r²SCAN run on manganese titanium fluoride MnTi2F9 (P-3m1) (remark: the crystal is unstable) finished: energy to give off F2 = 7.84 eV per molecule
r2SCAN+DMFT at 600 K with a fixed double counting run on intermetallic La3Co8Tl2 (P-3m1), double counting: fixed, bands: r2scan, kelvin: 600 finished: magnetic ions' share of the states at the poorer edge of the gap by DMFT, taken as 0 if there is no gap or a wide band sets it = 0.00 %
r²SCAN run on intermetallic CaMo2Al20 (Fd-3m) finished: bulk modulus = 100 GPa
r²SCAN run on Na4Mn2Sc3RhO10 (P3m1) finished: density = 4.28 g/cm³, energy above competing phases = 89 meV/atom, cohesive energy = 5.35 eV/atom
r²SCAN run on SrVO3F (R3) finished: volume = 14.5 Å³ per atom
r2SCAN+rVV10 run on Co2TeBr2 (I-4m2) finished: net magnetic moment = 0.00 μB per atom
r²SCAN run on chromium nickel silicide CrNiSi2 (Pbam) finished: net magnetic moment = 0.00 μB per atom
r2SCAN+rVV10 run on tin sulfide SnS6 (P-1), (0 0 1)-oriented surface, different surface termination finished: surface energy = 0.13 J/m²